We ran r2SCAN+rVV10 on Mg(OH)2 on MoSi2N4 and found that its binding energy is 16.0 meV/Å², its spacing is 2.27 Å and its interface dipole is 0.0250 eV.

We ran r2SCAN+rVV10 on R-3m CuGaO2(01-12) on F-43m InP(110), fit 2 and found that its work of separation is 0.620 J/m², its shortest distance across is 2.25 Å and its interface dipole is -0.0646 eV.

When Ti₂AlC(0001) on ZnSe(110), coincidence cell 2 is calculated with r2SCAN+rVV10 with HSE06 band edges (remark: this method failed a lab check: a barrier's change between two metals on one substrate), the electron barrier is 0.303 eV and the hole barrier is 2.04 eV.

When PbTe(100) grown on Rb₃AuO(110) is calculated with r2SCAN+rVV10, the work of separation is 0.296 J/m², the shortest distance across is 3.52 Å and the interface dipole is 2.03 eV.

When monoclinic Ti₆N₅ [C2/m, no. 12] is calculated with r2SCAN, the density is 5.23 g/cm³, the energy above competing phases is -31 meV/atom, the cohesive energy is 6.59 eV/atom and the states at Fermi level is 0.45 per eV per atom.

When Si₂N₂O(110)/cubic HfO₂(110), coincidence cell 2 is calculated with r2SCAN+rVV10 with HSE06 band edges, the valence offset (film less substrate) is 0.862 eV and the conduction offset (film less substrate) is 2.08 eV.

When BiOCl on ZrSe2 is calculated with r2SCAN+rVV10 with HSE06 band edges, the electron barrier from the lower sheet into the upper is 0.268 eV.

We ran r2SCAN on tetragonal MgWRh₂ [P4/mmm, no. 123] and found that its density is 11.65 g/cm³, its energy above competing phases is 51 meV/atom, its cohesive energy is 5.47 eV/atom and its states at Fermi level is 0.55 per eV per atom.

When Rb₂O(110)/Sb₂Se₃(100), coincidence cell 2 is calculated with r2SCAN+rVV10 with HSE06 band edges, the valence offset (film less substrate) is 0.581 eV and the conduction offset (film less substrate) is 1.99 eV.

We ran r2SCAN+rVV10 on VRh₃(110) grown on cubic TaN(100) and found that its work of separation is 3.54 J/m², its shortest distance across is 2.14 Å and its contact potential is 1.36 eV.

We ran r2SCAN with HSE06 band edges on a Cd/BeTe(110) Schottky junction (remark: this method failed a lab check: a barrier's change between two contacts on one III–V crystal; this method failed a lab check: a barrier's change between two nitrides or other such compounds on Si or Ge) and found that its electron barrier is 1.92 eV and its hole barrier is 0.486 eV.

When TiRu(110) grown on RbDyO₂(10-14), coincidence cell 2 is calculated with r2SCAN+rVV10, the shortest distance across is 1.92 Å and the interface dipole is 3.71 eV.

We ran r2SCAN+rVV10 on a vertical LaOI/phosphorene heterostructure of monolayers and found that its binding energy is 13.2 meV/Å², its spacing is 3.66 Å and its interface dipole is -0.116 eV.

When bismuth in nickel at 800 K is calculated with r2SCAN, the free energy of segregation to grain boundaries is -1.13 eV, the segregation energy at the deepest site is -1.53 eV and the volume added per dissolved atom is 12.6 Å³.

When CoGe₂(111) on CuBSe₂(101) is calculated with r2SCAN+rVV10 with HSE06 band edges (remark: this method failed a lab check: a barrier's change between two metals on one substrate), the electron barrier is 1.73 eV and the hole barrier is 0.617 eV.

When MoPt2-type VNi₂ is calculated with r2SCAN, the density is 8.40 g/cm³, the energy above competing phases is -11 meV/atom, the cohesive energy is 4.86 eV/atom and the states at Fermi level is 0.82 per eV per atom.

When Fm-3m Al(100) on Ia-3d Y3Al5O12(100) is calculated with r2SCAN+rVV10 (remark: this method failed a lab check: work of separation), the work of separation is 1.36 J/m².

We ran r2SCAN+rVV10 on V₂AlC(0001) grown on MgB₂(10-11) and found that its work of separation is 4.07 J/m², its shortest distance across is 2.07 Å and its contact potential is 1.26 eV.

We ran r2SCAN+rVV10 with HSE06 band edges on Pnnm InS(010) on Cmc21 Si2N2O(110) and found that its valence offset (film less substrate) is 0.959 eV and its conduction offset (film less substrate) is -3.80 eV.

We ran r2SCAN+rVV10 on P-3m1 SnSe2(0001) on P42/mnm TiO2(110) and found that its work of separation is 0.279 J/m², its shortest distance across is 3.03 Å and its interface dipole is 0.148 eV.

We ran r2SCAN+rVV10 on VN(100) grown on InP(100) (remark: this method failed a lab check: work of separation) and found that its work of separation is 1.09 J/m².

When a Ru/Cd₂SeTe(001) Schottky junction is calculated with r2SCAN, the interface energy is 1.42 J/m².

When calcite-type AlBO₃ [R-3c, no. 167] is calculated with an optimally tuned hybrid, the calculated band gap is 9.75 eV.

When AlP(110)/CaTe(100) is calculated with r2SCAN+rVV10 with HSE06 band edges, the valence offset (film less substrate) is -0.630 eV and the conduction offset (film less substrate) is -0.389 eV.

When Pt3Cr on amorphous HfSiO4 is calculated with r2SCAN (remark: a learned potential made the glass; this method failed a lab check: effective work function on HfO₂), the effective work function is 5.16 eV.

When Sn(101) grown on Ta₃B₂(110) is calculated with r2SCAN+rVV10, the work of separation is 3.32 J/m², the shortest distance across is 2.91 Å and the contact potential is -0.705 eV.

We ran r2SCAN+rVV10 on Pnma GeS(100) on P63/mmc MoTe2(0001) and found that its work of separation is 0.343 J/m², its shortest distance across is 3.57 Å and its interface dipole is 0.0775 eV.

When a MoSi₂/InP(001) Schottky junction is calculated with r2SCAN, the interface energy is 1.49 J/m².

When cubic La(111) grown on NbSi₂(10-10), coincidence cell 3 is calculated with r2SCAN+rVV10, the work of separation is 3.13 J/m², the shortest distance across is 2.83 Å and the contact potential is -1.06 eV.

We ran r2SCAN+rVV10 with HSE06 band edges on MgO(100)/CaH₂(001) and found that its valence offset (film less substrate) is -1.11 eV and its conduction offset (film less substrate) is 1.45 eV.

We ran r2SCAN on a (211) slab of cubic perovskite BaMoO₃ and found that its surface energy is 1.37 J/m2.

We ran r2SCAN+rVV10 on F-43m ZnTe(110) on I-42d CuGaS2(110) and found that its work of separation is 0.321 J/m², its shortest distance across is 2.39 Å and its interface dipole is -0.491 eV.